First-principles data

Compound  Space group  Functional  Cell volume per atom [Å³/atom]
HgSnBi2  R3m  PBEsol  37.6
LaAu3SiAl  No. 10  PBE  20.1